Calculated properties

With LDA on r2SCAN+rVV10 geometries, we obtain for an unsupported 8-cation-layer ZrO₂ (100) slab cleaved from the tetragonal P42/nmc phase (indexed on a 3.6 × 3.6 × 5.2 Å cell, with 3 × (O replaced by 2 F) on each face per 37 Å² cell) (remark: not checked against measurements) an E_rel of the parent crystal (reference: bulk monoclinic P21/c) of 54.7 meV per cation. With r2SCAN on r2SCAN+rVV10 geometries, we obtain for a vacuum-separated HfO₂ (001) slab containing 6 cation planes and constructed from the non-centrosymmetric orthorhombic structure (space group Pca2_1) (polar axis c, with 4 H2O taken up on each face per 26 Å² cell, faces named by its polarization as cut) (remark: not checked against measurements) an E_rel of the parent crystal (reference: bulk monoclinic P21/c) of 61.7 meV per cation.